According to HSE, coesite (SiO2) in C2/c (+1% biaxial strain parallel to (100)) has a calculated bandgap of 7.55 eV. In the lab, unstrained SiO2 (phase not stated) shows a band gap of 8.8 eV.
At the r²SCAN+rVV10 level, trigonal PoSbBr in P3m1 shows a hole effective mass mh* harmonically averaged over directions of 0.193 m0.
At the r²SCAN level, ZrTe in P-6m2 (+1.5% uniaxial strain along [1-100]) shows a mean lateral strain ε_lat of -0.420 %.
At the GGA-PBEsol level, triclinic Zn2SnGeP4 in P1 shows a calculated bandgap of 1.03 eV.
At the r²SCAN level, rhombohedral Ti5Pt4NiGe5 (titanium platinum nickel germanide) in R3m shows a CBM effective mass of 2.38 m0.
According to r²SCAN, rhombohedral CsRb4CuSb2 (cesium rubidium copper antimonide) in R-3m (+1.5% shear deformation between [0001] and [1-100]) has a calculated bandgap of 1.23 eV.
At the MACE-MPA-0 (machine-learned potential) level, monoclinic MnNiV2O7 (manganese nickel vanadium oxide) in C2 (uniaxial strain ∥ [001]: -4.5%, transverse dimensions constant) (remark: not the ground state) shows an E(ε) − E(0) of 14.91 meV atom⁻¹ and a uniaxial stress σ (positive in tension) of -8.430 GPa.
According to r²SCAN+rVV10, Mo3ReSe4Te4 in Pm has a distance from tellurium to the closest atom in its first coordination shell of 2.706 Å and a maximum first-shell bond length around tellurium of 2.761 Å.
At the OFR2 level, B4NAsSb2 in P3m1 shows a DOS within ~0.2 eV of EF of 0.162 states/eV per atom.
At the PET-OMat-S (machine-learned potential) level, monoclinic intermetallic W2Ir3Co3 in Pm shows a K0 of 296 GPa.
According to GGA-PBEsol, orthorhombic Pb2Mg6Se4Te3S in Fmm2 has a volume per atom of 30.9 Å^3/atom.
At the BEEF-vdW level, CrAu5 in C2/m (+2% uniaxial strain along [001]) shows a magnetization M of 0.00 μB/atom.
According to SCAN, BeSnPAs in Cc has a CBM effective mass of 0.32 m0.
At the mTASK level, hexagonal IrB (iridium boride) in P-6m2 shows a calculated bandgap of 0.00 eV.
According to MACE-MPA-0 (machine-learned potential), tetragonal Ga4AlAs5 (gallium aluminum arsenide) in I-4 (remark: without LO-TO splitting) has a highest optical phonon frequency at Γ of 325 cm⁻¹.
At the GGA-PBEsol level, tetragonal CdInGaGeN4 in I-4 (uniaxial strain ∥ [100]: -3%, transverse dimensions constant) shows a CBM effective mass of 0.10 m0.